Calculated properties

- HCOO adsorbed on Ru(0001) precovered with 2.5 acac per nm², 1.59 nm² cell, acac: acetylacetonate: rev-vdW-DF2 (remark: this method missed its lab check on clean surfaces) formation energy (against H2O(g), CH4(g) and H2(g)) 0.62 eV